DFT results

## In4Ga2P3As3 in Cm, +3% biaxial strain in the (001) plane
PET-OMat-S+D3(BJ) (machine-learned potential) results
atomic volume: 26.2 A^3/atom

## SbB₅P₆ in Amm2, constrained to the AlB₅P₆ lattice
PBE+D3(BJ) results
DOS near EF (about ±0.4 eV): 0.282 states/eV per atom